DFT results

Crystal; Space group; Case; lab value; Theory; Enthalpy of formation [eV atom⁻¹]
Be2As2O7; No. 162; -; -; r²SCAN+rVV10; -1.74
Li2MnF4; No. 74; -; -; r²SCAN+U; -3.04
Re2MnB2; P4/mbm; -; -; PBE; -0.24
BeAl2O4; No. 186; -; BeAl2O4 (Pnma): formation enthalpy -2291.2 kJ/mol (298 K); r2SCAN; -3.20
CaMg2GaN3; No. 186; -; -; r2SCAN; -0.88
MgIn2S4; No. 166; -; -; r²SCAN+rVV10; -1.02
KHfTi2O6; No. 4; -; -; r²SCAN+U; -3.19
La2NiO4; No. 139; -; -; r2SCAN; -2.96
LiAlSiI6Br2; No. 198; -; -; r2SCAN; -0.83
MoI3Cl6; No. 148; -; -; r²SCAN+U+rVV10; -0.60
Cs3MnFeS4; P1; -; -; PBE; -0.98
BeAlBO4; No. 24; -; -; r2SCAN; -2.84
LaLuAl2O6; No. 155; -; -; HSE06; -3.38
Ag2Ba2CoO2Se2; No. 139; -; -; r2SCAN; -1.49
Eu2AlF7; C2/m; -; -; PBE; -3.67
Zr2NbBr6; P-1; no spin; -; r²SCAN+rVV10; -1.32
KTlTe; P63/mmc; -; -; r2SCAN; -0.76
AgHg4O4F; No. 15; -; -; r²SCAN+rVV10; -0.59
NaAuH2; No. 166; -; -; r2SCAN; -0.23
BaPt2O4; No. 88; -; -; r2SCAN; -1.38
CaZnPb; No. 194; -; -; r2SCAN; -0.45
CdSiP2 chalcopyrite; -; -; formation enthalpy -108.8 kJ/mol, or -0.2819 eV/atom; r2SCAN; -0.29
LaRh6In4; No. 187; -; -; r2SCAN; -0.34
Cs2Co3Se4; Ibam; -; -; r²SCAN+rVV10; -0.74
FeWO4Br; No. 44; -; -; r²SCAN+U+rVV10; -1.71
K2CaSnO4; No. 10; -; -; r2SCAN; -2.14
Na2Ti2TeO8; No. 12; -; -; r²SCAN+rVV10; -2.43
Re3Se3SBr; No. 2; -; -; r²SCAN+rVV10; -0.54
ZrMo2O8; No. 164; -; -; r²SCAN+rVV10; -2.53
Ga8O11; No. 12; -; -; r2SCAN; -1.98
Re2Si; No. 139; -; -; PBE; -0.21
P4S5I2; P1; -; -; r²SCAN+D4; -0.09